[HSE06] missing Si atom near the interface of SiO2 on the polar faces of 4H-SiC, in 4H-SiC, 3.8 Å from C-face SiO2/4H-SiC(000-1) interface 2, site coordinated by 4 C (remark: one site in one model): net spin moment (charge state -1) = 3 μB, shortest distance across the vacancy, C-C (charge state -1) = 3.31 Å, largest Hirshfeld spin of one atom, on C (charge state -1) = 0.51 μB
[HSE06] W substituting for Ga, with H added, near the a-Al2O3/a-InGaZnO4 interface, d_int = 0.5 Å (in a-InGaZnO4, from interface #1) (remark: one site in one model; the passivant doesn't stay bonded at the defect): net spin moment (charge state +4) = 0.00 μB
[HSE06] oxygen vacancy after NH addition in the near-interface region of an all-amorphous SiO2-on-InGaZnO4 stack (model #2), d_int = 1.7 Å (in a-SiO2, from interface #1) (remark: one site in one model): net spin moment (charge state +1) = 1 μB, largest Hirshfeld spin of one atom, on N (charge state +1) = 0.74 μB